Computed values

PET-OMat-S (machine-learned potential) gives Nb₂Zr₂Si₃ (space group C2/m) a heat of formation of -0.48 eV/atom.

HSE06 gives Au₂PtMn (space group P4/mmm) (remark: not the ground state) a magnetic moment per atom of 1.23 Bohr magnetons per atom.

SevenNet-l3i5 (machine-learned potential) predicts that HgKNO₃Cl₂ (space group P6₃/mmc) has a C44 of 4.02 GPa, an isotropic Poisson ratio (VRH) of 0.384, a polycrystalline longitudinal elastic wave velocity vl of 2.286 km/s, a shear sound speed (polycrystalline) of 0.991 km/s and a θD from elastic constants of 120.2 K.

HSE06 gives Be₄CsAs₃ (space group P4/mmm) (+3% uniaxial deformation along [001]) an a of 3.779 Å, a unit-cell parameter c of 10.71 Å, a density of 4.273 g/cm^3, a mean nearest-neighbour distance of 2.461 Å, a shortest Be nearest-neighbour distance of 2.254 Å and a d_max from Be to its first coordination shell of 2.961 Å.

PBEsol predicts that Y3AuIn5 (space group P-62m) has a heat of formation of -0.60 eV/atom.

r2SCAN predicts that Mo₂VS₄ (space group C2/m) has a magnetic moment per atom of 0.37 Bohr magnetons per atom.

HSE12s+SOC predicts that Cd₂Zn₂S₂TeSe (space group P4/mmm) has a theoretical band gap of 0.00 eV.

AM05 predicts that Cr₅RbS₈ (space group C2/m) ((001) biaxial strain, ε∥ = +1.5%, ε⊥ = 0) has a largest single-site spin moment (m_max) of 3.097 Bohr magnetons.

LAK predicts that Ru2TiNiAl4 (space group P4mm) (remark: doubtful: it includes the strain energy of another functional's geometry) has a heat of formation of -0.65 eV/atom.

r2SCAN gives TaZr₅Ge₄ (space group P4/m) (-1% equibiaxial strain in (001)) an a of 7.012 Å, a unit-cell parameter c of 3.804 Å, a density of 8.233 g/cm^3, a mean nearest-neighbour distance of 2.668 Å, a shortest Zr nearest-neighbour distance of 2.733 Å and a d_max from Zr to its first coordination shell of 2.895 Å.

PBEsol predicts that Ir₆VTi (space group P6̄m2) (at 10 GPa) has a V/N of 13.5 Å3/atom.

HSE06+BSE gives LaCmBr₃Cl₃ (space group P6̄) (remark: doubtful) a binding energy of the first direct exciton of 0.966 eV, an optical gap (lowest bright exciton) of 4.250 eV and a BSE refractive index at 589 nm of 2.059.